Calculated properties

Task: estimate the DFT (PBE) result for Ti$_{3}$NbCo$_{8}$ (R3m) (remark: doubtful: it includes the strain energy of another functional's geometry).
Answer: heat of formation -0.21 eV/atom